Simulation summary

1. intermetallic Ce3Ni2Ga2 (space group Pbcm): DFT-r2SCAN Ni atomic magnetic moment μ(Ni) -0.05 μ_B